Simulation summary

Compound  Symmetry  Theory  Result  lab value
TiVC2  R-3m  the RPA on formation and cohesion (on PBEsol's orbitals)  atomisation energy per atom within the random phase approximation (RPA) 6.55 eV atom⁻¹  -
ZrZnAl2  P4/mmm  the RPA on formation and cohesion (on PBEsol's orbitals)  atomisation energy per atom within the random phase approximation (RPA) 3.87 eV atom⁻¹  -
Li2ZnGeO4  Pmn21  the RPA on formation and cohesion (on PBEsol's orbitals)  atomisation energy per atom within the random phase approximation (RPA) 4.23 eV atom⁻¹; E_f (RPA) -2.07 eV atom⁻¹  -
BaSiO3  R-3m  the RPA on formation and cohesion (on PBEsol's orbitals)  atomisation energy per atom within the random phase approximation (RPA) 5.66 eV atom⁻¹; E_f (RPA) -3.00 eV atom⁻¹  BaSiO3 (P212121): formation enthalpy = -1618 kJ/mol, or -3.3539 eV/atom (298 K)